Computed values

With transition-state theory on r2SCAN+rVV10, we obtain for the reaction Si-CH3 + HCl → Si-Cl + CH4 of one molecule with one Si-CH3 bond in methylated silica glass (SiCOH) with three Si atoms per methyl group (simulation cell Si30C10O55H30) (attack on Si bonded to 3 O and 1 C, cleaving one typical 1.84 Å bond to C that carries 3 H and 1 Si, at 107°, 113° and 114° to that bond) (remark: not checked against measurements; the glass is a bond-switching model; no tunnelling or back reaction) a base-10 logarithm of the ZPE-inclusive rate prefactor in s⁻¹ at 900 °C of 11.7.